formula & system & functional & remark & result \\
\hline
bare W(110) & reaction Hf(NO3)4 → HfN4O12* (with its ring open) at a full inhibitor layer of bis(dimethylamino)dimethylsilane (bound by SiMe2(NMe2)2 → SiC4H12N* + C2H6N*; 1.3 per nm²), less one molecule per cell,, 1.48 nm² cell, gas at 10 Pa & transition-state theory on optB88-vdW//r2SCAN+rVV10 & not checked against measurements; a product has no bond to the surface, and might desorb; an upper limit; other bonds change too; with estimated vibrations & log10 of the net rate per site in s⁻¹, ignoring competing reactions (150 °C) 4.1; log10 of the net rate per site in s⁻¹, ignoring competing reactions (250 °C) 4.0; log10 of the net rate per site in s⁻¹, ignoring competing reactions (350 °C) 4.0 \\
coincidence interface of Al3Sc(111) with N-terminated WC-type TaN(0001) & matched at 1:4 surface cells, rotated by 0°, TaN strained by -1.6% and -1.6% & r2SCAN & not checked against measurements; an idealized interface & work of cleaving inside the Al3Sc, leaving its interfacial layer attached 2.63 J/m² \\
the gas-phase dissociative electron attachment e⁻ + RuHCl3 → RuCl3 + H⁻ & - & PBE0-D3(BJ)//ωB97X-D3(BJ) & not checked against measurements; a ground state's spin is unsure & thermochemical threshold energy at 0 K 1.63 eV \\
polar orthorhombic (Pca21) Hf$_{0.5}$Zr$_{0.5}$O$_{2}$ with Ce on 12.5% of the cation sites & stress-free, one quasi-random Hf14Zr14Ce4O64 cell, single domain, axis 1 the long one and 3 along the polarization as counted from fluorite & HSE06 & not checked against measurements & elastic constant C44 87 GPa; elastic constant C55 75 GPa; elastic constant C66 113 GPa \\
gas-phase reaction SbCl3(NH2Me) → SbCl3 + MeNH2 & - & r2SCAN-D4//PBE0-D3(BJ) & not checked against measurements & bond dissociation enthalpy at 298 K 54.4 kJ/mol \\
SnFI⁻ formation by electron attachment to gas-phase SnF$_{2}$I with loss of a neutral fluorine atom & - & CCSD(T)//ωB97X-D3(BJ) & not checked against measurements & thermochemical threshold energy at 0 K 1.42 eV \\
zincblende GaP & Mo at the Ga position, charge +1, 2 unpaired electrons, no free-carrier scattering, 1e20 defects/cm³ & PBEsol (partly with r2SCAN force constants) + T-matrix and Boltzmann transport & the same calculation in r2SCAN missed its lab check on dopants that give free carriers; leaves out scattering by the defect's spin or reorientation; from a small supercell, whose images affect the defect strongly & mean phonon-defect scattering rate from the mass change alone (0.5 THz) 0.0016 ns⁻¹; mean phonon-defect scattering rate from the mass change alone (1 THz) 0.032 ns⁻¹; mean phonon-defect scattering rate from the mass change alone (1.5 THz) 0.24 ns⁻¹; mean phonon-defect scattering rate from the mass change alone (2 THz) 1.8 ns⁻¹; mean phonon-defect scattering rate from the mass change alone (3 THz) 11 ns⁻¹ \\
rutile SnO$_{2}$ & Fe at the Sn position, charge -1, spin 5/2, about D2h symmetry, nucleus: Sn with 6 O at 2.05 to 2.07 Å, 4.76 Å from the atom with the most spin, mean of 4 alike & r2SCAN on HSE06 geometries & - & net spin on the atom (in its Voronoi cell) 0.000 electrons \\